First-principles data

## SnZnS2 in Pm, no. 6
rVV10 results
min. optical phonon freq. at Γ (imag. as negative): 46.45 1/cm

## α-aluminum hydride, ε_[0001] = +2%, uniaxial
LDA results
min. optical phonon freq. at Γ (imag. as negative): 267.1 1/cm

## In2GaPAs2 in P3m1, +3% uniaxial strain along [0001], other dimensions held
SevenNet-l3i5 (machine-learned potential) results
min. optical phonon freq. at Γ (imag. as negative): 52.84 1/cm

## PtZnAl4 in I422, no. 97
PET-OMAD-S (machine-learned potential) results
min. optical phonon freq. at Γ (imag. as negative): 89.47 1/cm

## ordered AlAs0.75Sb0.25 in Pmm2, no. 25, ε_biax = -2.4% in the (100) plane
GFN1-xTB (tight binding) results
min. optical phonon freq. at Γ (imag. as negative): -36.03 1/cm

## TeSe in P3221, +1.6% biaxial strain in the (0001) plane
PBE+D3(BJ) results
min. optical phonon freq. at Γ (imag. as negative): 41.26 1/cm

## HfZr2SiO8 in Amm2, no. 38
SevenNet-0 (machine-learned potential) results
min. optical phonon freq. at Γ (imag. as negative): -55.19 1/cm

## 1T-rhodium ditelluride, under biaxial strain of +2.4% in the (0001) plane, other dimensions fixed
PBE results
min. optical phonon freq. at Γ (imag. as negative): 98.40 1/cm

## LiScCoH5 in P4/nmm, -3% biaxial strain in the (001) plane
PBE results
remark: doubtful
min. optical phonon freq. at Γ (imag. as negative): 170.7 1/cm

## α-germanium telluride in R3m, no. 160
PBE results
min. optical phonon freq. at Γ (imag. as negative): 112.8 1/cm

## Cu2ScAlO4 in P-3m1, no. 164
PBEsol results
min. optical phonon freq. at Γ (imag. as negative): 57.06 1/cm
mean electronic dielectric constant ε_∞: 5.899

## InGaPSb in Pmm2, no. 25, ε_biax = -2.4% in the (001) plane
PBE results
min. optical phonon freq. at Γ (imag. as negative): 49.06 1/cm